{"formula": "CuAu-ordered CuInS2", "case": "Ru on the In site, 1 in every 8 substituted", "xc": "optB86b-vdW", "calculated ε(lowest unoccupied) − ε(highest occupied) [eV]": 0.000}
{"formula": "hexagonal CaIn2Bi2", "sg": "P63/mmc", "case": "Ta on the Ca site, 1 in every 6 substituted", "xc": "HISS", "remark": "doubtful: the moment doesn't fit the electron count, so bands are partly filled on this k-mesh", "calculated ε(lowest unoccupied) − ε(highest occupied) [eV]": 0.000, "net spin magnetization integrated over the cell [Bohr magnetons]": 1.5, "maximum site-projected spin moment [Bohr magnetons]": 1.244}
{"formula": "Bi3Te2S", "sg": "P-3m1", "case": "W substituting for Bi (next to 3 S), 16.7% W", "xc": "revM11", "remark": "doubtful: the moment doesn't fit the electron count, so bands are partly filled on this k-mesh", "calculated ε(lowest unoccupied) − ε(highest occupied) [eV]": 0.000, "net spin magnetization integrated over the cell [Bohr magnetons]": 1.5, "maximum site-projected spin moment [Bohr magnetons]": 1.833}
{"formula": "triclinic Ga8TeSe5S2", "sg": "P1", "case": "neutral missing Ga atom (site 3 of 8), calculated in a cell of 32 atoms", "xc": "HSE06+D3(BJ)", "calculated ε(lowest unoccupied) − ε(highest occupied) [eV]": 0.000}
{"formula": "tetragonal In2GaAlSb4", "sg": "P-4m2", "case": "neutral missing Sb atom (next to 2 Ga and 2 In), calculated in a cell of 32 atoms", "xc": "WC", "calculated ε(lowest unoccupied) − ε(highest occupied) [eV]": 0.000}
{"formula": "monoclinic In5Ga2AsSb6", "sg": "Cm", "case": "Ge on the Ga site (next to 1 As and 3 Sb), 1 in every 6 substituted", "xc": "PBEsol", "calculated ε(lowest unoccupied) − ε(highest occupied) [eV]": 0.000}
{"formula": "stannite Cu2ZnSiTe4", "case": "C on the Si site, 1 in every 5 substituted", "xc": "HSE06", "calculated ε(lowest unoccupied) − ε(highest occupied) [eV]": 0.880}
{"formula": "orthorhombic PtCuPS2", "sg": "Cmc21", "case": "Co on the Pt site, 1 in every 6 substituted", "xc": "r2SCAN+SOC", "calculated ε(lowest unoccupied) − ε(highest occupied) [eV]": 0.000}